DFT results

compound, space group, case, method, remark, result
C on Si's site near the interface of SiO2 on the polar faces of 4H-SiC (model 3), -, "5.1 Å into the amorphous SiO2 from interface 1, the Si face, (0001), of 4H-SiC against SiO2, at a site bonded to 4 O", HISS, one site in one model; one charge is only metastable; includes a wider rearrangement of the stack; its depth differs with its charge; the same calculation in HSE06 missed its lab check, transition level above valence band of 4H-SiC (-1/-2) 4.52 eV
tetragonal BaTiO₃, -, palladium substitutional on barium (Pd(Ba)), DD-RSH-CAM, the perfect host is probably unstable at 0 K, "distance from the Pd atom to its nearest neighbour, O (charge -1) 2.19 Å; displacement of the Pd atom from the lattice site (charge -1) 0.53 Å; distance from the Pd atom to its nearest neighbour, O (charge -2) 2.69 Å; displacement of the Pd atom from the lattice site (charge -2) 0.42 Å"
"Zn-doped m-Hf₀.₅Zr₀.₅O₂ (P21/c), 3.12 cat% Zn, with 1.56% compensating O vacancies", -, "film constrained in plane to the (111) net of the polar phase, biaxially strained by 0%, own lowest-energy orientation, alloy modeled by one Zr₁₆Hf₁₅ZnO₆₃ SQS", DFT (PBEsol), not checked against measurements; the monoclinic phase is strongly distorted, energy relative to the polar Pca21 film 35.7 meV per formula unit
Ta₂N, P3̄1m, interstitial rhodium atom (Rhᵢ), PBEsol on r2SCAN geometries, "not checked against measurements; a lower, disordered structure isn't counted", solution energy (against bulk Rh) 5.67 eV
bare Cu(111) slab, -, "C atom (bonded to 3 H and N; one of 6 alike) of intact adsorbed ZrCp(NMe2)3, surface coverage 0.67 nm⁻²", r2SCAN ΔSCF on r2SCAN+rVV10 geometries, not checked against measurements, "core-level C 1s binding-energy shift (relative to C bonded to 3 H and N in gaseous ZrCp(NMe2)3, after adding the adsorbate-free surface's work function) -0.43 eV; initial-state part of the C 1s shift (relative to C bonded to 3 H and N in gaseous ZrCp(NMe2)3, after adding the adsorbate-free surface's work function) 1.79 eV; final-state (screening) part of the C 1s shift (relative to C bonded to 3 H and N in gaseous ZrCp(NMe2)3, after adding the adsorbate-free surface's work function) -2.22 eV"
MgO, Fm-3m, "F on O's site next to Sc on Mg's site, charge +1, spin 1/2, about C2v symmetry, nucleus: F with 5 Mg at 2.08 to 2.24 Å and 1 Sc at 2.26 Å, part of the defect, 2.26 Å from the atom with the most spin", DD-PBE0 on HSE06 geometries, -, isotropic ¹⁹F hyperfine coupling a 8.32 MHz; axial ¹⁹F hyperfine coupling b (A∥ = a + 2b) 30.3 MHz; net spin on the atom (in its Voronoi cell) 0.041 electrons
low-density a-InGaZnO₄ model with ρ = 5.53 g·cm⁻³, -, "H atom (of a hydroxyl; nearest O at 1.002 and 1.64 Å; its O has Ga at 1.95 Å (which has 4 O), Zn at 1.98 Å (4 O)) at interstitial H (charge +1; as a hydroxyl; nearest metals Ga at 2.3 Å, Zn at 2.3 Å, Zn at 2.7 Å, Ga at 2.8 Å and In at 3.0 Å)", LAK on r2SCAN geometries, "such values missed their lab check, which had only other elements; a learned potential made the glass", quadrupole coupling C_Q of ²H 0.186 MHz; field-gradient asymmetry η 0.17
α-cristobalite SiO₂(101) with 4.9 Q3 silanols (single Si-OH) per nm², -, "reaction O-WCl3(OH)* + H2O → O-WCl2(OH)2* + HCl (co-reactant's ligand exchange; following O-H* + WCl5 → O-WCl4* + HCl and then O-WCl4* + H2O → O-WCl3(OH)* + HCl; the grafted W is bonded to one O and one OH of the surface), surface cell area 1.63 nm²", r2SCAN+rVV10, -, zero-point correction to the activation barrier (from the adsorbed state) -0.10 eV; zero-point correction to the transition-state energy (relative to the separated reactants) 0.01 eV; zero-point correction to the adsorption energy before reaction 0.10 eV; zero-point correction to the reaction energy (from the separated reactants to the separated products) -0.06 eV